First-principles data

Q: What does HSE06 hybrid DFT give for a Sn_{Bi} center in Bi2MoO6 in P4_2/mnm, no. 136 (25% Sn-doped) (remark: doubtful: the k-mesh, or the interpolation on it, may be too coarse)?
A: The computed widest gap in the density of states around EF is 1.116 eV, the total spin moment per cell is 0.500 μ_B and the maximum site-projected spin moment is 0.242 μ_B.
As measured, undoped Bi2MoO6 (γ, Pca21) has an optical gap of 2.7 eV.